Computed values

monoclinic scandium orthotantalate (ScTaO₄) (space group No. 4), -0.5% [100] uniaxial strain; PET-MAD-S 1.6 (machine-learned potential); V/N: 10.9 Å^3/atom